Computed values

r2SCAN gives La27RhPt17 (P1) a total magnetic moment per atom of 0.00 μB/atom.
r2SCAN predicts that the (100) surface of Mn13Fe2 (P-1) has an E_surf of 1.93 J m⁻².
r2SCAN predicts that the (210) surface of HfPd (Pm-3m) has an E_surf of 1.85 J m⁻².
r²SCAN+rVV10 gives SiTeS (P21/c) a mean atomic volume of 29.1 A^3/atom.
a fit to the RPA's screening (on r²SCAN's bands) gives Sc3BO6 (Cmc21) a screening wave vector of 1.48 Å⁻¹.
r²SCAN+rVV10 predicts that the (11-22) surface of In2BiSe (P-3m1) has an E_surf of 0.42 J m⁻².
r2SCAN gives the (331) facet of LiPdAl2 (Fm-3m) an E_surf of 1.23 J m⁻².
r²SCAN with the RPA's correction gives the neutral N vacancy in Co3CdN (Pm-3m) a RPA-corrected nitrogen vacancy formation energy of 1.79 eV.
r²SCAN+rVV10 predicts that LiMn2I6 (P-31m) has a calculated density of 5.00 g/cm3, a formation energy with respect to competing phases of 17 meV/atom, a cohesive energy of 2.75 eV/atom and a density of states at the Fermi level of 0.71 per eV per atom.
r2SCAN gives Fe3Zn (Cmmm) an E_form of 0.00 eV/atom.
r²SCAN+rVV10 gives Sc8C5 (R-3m) (remark: the magnetic order is undecided) a largest atom-resolved magnetic moment of 0.10 μ_B, a spontaneous magnetization of 0.11 T and a modulus of the electron spin polarization P(E_F) of 94 %.
r²SCAN+rVV10 gives the (11-24) facet of SrCuBi (P63/mmc) an E_surf of 0.79 J m⁻².
r2SCAN gives YVO4 (I41/amd) an elongation of the Wulff shape of 1.72, a flatness of the Wulff polyhedron of 1, a percentage area of the main crystallographic form in the equilibrium habit of 65 %, a weighted surface energy of the Wulff shape of 0.786 J m⁻², a formation energy of a 5-nanometer particle of -3.201 eV/atom and a sphericity Ψ of the equilibrium particle shape of 0.84.
r2SCAN gives RbRe3As2 (C2/m) a shear modulus of 28 GPa and a Young's modulus of 73 GPa.
r²SCAN+rVV10 gives SrMg2Sb2 (P-3m1) a total magnetic moment per atom of 0.00 μB/atom.
r2SCAN predicts that Cd3UO6 (P21/c) has a mean atomic volume of 13.6 A^3/atom.